Relaxed structures from a DFT study of a recoiling Mo atom in MoS2; 2H polytype, bonded to 6 S, 150-atom cell at 0 K, at r2SCAN+rVV10's lattice, 55° from pointing at a bonded neighbour, on a line that passes 0.8 Å from the Mo atom 3.1 Å ahead

They can include metastable forms, forms that only their symmetry keeps from distorting, and reference structures, such as a clean host or a free molecule. Many lattices were held, and may come from another functional. Learned potentials proposed many of the starting structures, and made any amorphous part.

A supercell after a recoil (50 Mo and 100 S atoms), relaxed in r2SCAN:
150
Lattice="6.3464 5.4961 -12.4355 1.5866 8.2442 12.4355 15.8659 0 0" pbc="T T T"
S 10.913 6.448 -10.897
S 20.351 6.429 -10.918
S 14.083 6.485 -10.903
S 17.249 6.482 -10.903
S 7.735 6.434 -10.828
Mo 14.067 4.629 -9.37
Mo 17.194 4.609 -9.419
Mo 7.759 4.605 -9.305
Mo 10.917 4.616 -9.349
Mo 20.359 4.67 -9.275
Mo 9.308 7.281 -9.328
Mo 18.831 7.319 -9.276
Mo 12.491 7.378 -9.35
Mo 15.65 7.401 -9.327
S 20.829 6.708 -8.032
S 6.153 3.729 -7.765
S 9.351 3.681 -7.783
S 12.499 3.709 -7.804
S 15.633 3.707 -7.822
S 18.738 3.761 -7.782
S 10.936 6.438 -7.793
S 17.232 6.373 -7.785
S 14.062 6.458 -7.804
S 7.867 6.381 -7.708
Mo 19.23 5.788 -6.678
S 4.549 4.724 -4.696
S 7.764 4.662 -4.691
S 10.926 4.655 -4.684
S 14.091 4.65 -4.685
S 17.28 4.658 -4.688
S 18.907 7.339 -4.696
S 6.173 7.405 -4.661
S 9.341 7.404 -4.675
S 12.51 7.399 -4.68
S 15.687 7.393 -4.686
S 7.757 10.149 -4.675
S 10.921 10.146 -4.677
S 14.095 10.144 -4.687
S 17.271 10.148 -4.701
S 20.462 10.155 -4.692
Mo 6.173 3.737 -3.159
Mo 18.865 9.24 -3.159
Mo 2.985 3.735 -3.126
Mo 9.339 3.735 -3.138
Mo 12.509 3.733 -3.134
Mo 15.679 3.733 -3.136
Mo 4.609 6.501 -3.072
Mo 7.759 6.486 -3.121
Mo 10.927 6.483 -3.126
Mo 14.099 6.481 -3.131
Mo 17.268 6.478 -3.125
Mo 6.171 9.237 -3.12
Mo 9.34 9.233 -3.118
Mo 12.512 9.231 -3.128
Mo 15.69 9.229 -3.141
S 2.991 1.902 -1.575
S 6.169 1.911 -1.596
S 9.333 1.9 -1.589
S 12.506 1.9 -1.58
S 15.679 1.906 -1.575
S 4.588 4.634 -1.578
S 7.748 4.64 -1.585
S 10.922 4.645 -1.578
S 14.097 4.646 -1.576
S 17.263 4.648 -1.573
S 9.346 7.398 -1.567
S 12.515 7.397 -1.575
S 15.684 7.401 -1.578
S 18.85 7.419 -1.578
S 17.281 10.15 -1.598
S 7.755 10.159 -1.566
S 10.93 10.153 -1.571
S 14.106 10.15 -1.585
S 20.434 10.153 -1.584
S 6.195 7.416 -1.544
S 6.11 3.718 1.539
S 9.306 3.715 1.548
S 4.536 6.445 1.538
S 10.889 6.447 1.549
S 7.71 6.459 1.545
S 14.059 6.482 1.544
S 17.238 6.495 1.537
S 6.129 9.215 1.55
S 12.476 9.212 1.525
S 15.651 9.219 1.513
S 18.853 9.222 1.533
S 10.898 11.947 1.548
S 17.211 11.947 1.484
S 14.066 11.959 1.514
S 20.429 11.963 1.534
S 2.876 3.669 1.577
S 12.516 3.69 1.602
S 15.632 3.752 1.596
S 9.286 9.218 1.55
S 7.713 12.006 1.605
Mo 4.512 4.613 3.093
Mo 7.707 4.627 3.098
Mo 10.888 4.618 3.113
Mo 14.062 4.686 3.125
Mo 17.154 4.686 3.104
Mo 6.121 7.372 3.099
Mo 9.299 7.377 3.095
Mo 12.476 7.397 3.089
Mo 15.651 7.413 3.084
Mo 18.83 7.395 3.085
Mo 7.702 10.133 3.116
Mo 10.903 10.117 3.09
Mo 14.071 10.133 3.072
Mo 17.236 10.135 3.065
Mo 20.427 10.121 3.109
S 2.888 3.677 4.622
S 6.106 3.71 4.643
S 4.526 6.443 4.643
S 7.713 6.46 4.646
S 10.891 6.467 4.645
S 17.238 6.517 4.641
S 9.306 9.209 4.646
S 12.491 9.219 4.639
S 15.657 9.235 4.631
S 18.817 9.215 4.631
S 9.291 3.725 4.66
S 12.501 3.732 4.667
S 15.654 3.879 4.715
S 14.062 6.523 4.651
S 6.129 9.194 4.661
S 6.159 7.4 7.748
S 9.334 7.399 7.737
S 12.516 7.402 7.74
S 15.69 7.401 7.75
S 7.749 10.147 7.735
S 10.927 10.149 7.74
S 14.098 10.148 7.748
S 4.572 10.154 7.749
S 2.991 7.401 7.755
S 17.266 10.143 7.751
Mo 1.406 6.488 9.308
Mo 4.577 6.486 9.307
Mo 7.752 6.485 9.295
Mo 10.925 6.484 9.285
Mo 14.101 6.487 9.298
Mo 2.99 9.235 9.306
Mo 6.163 9.239 9.295
Mo 9.337 9.233 9.286
Mo 12.51 9.231 9.296
Mo 15.681 9.231 9.304
S 9.34 7.403 10.841
S 12.506 7.399 10.847
S 2.991 7.406 10.864
S 6.17 7.407 10.851
S 15.68 7.403 10.859
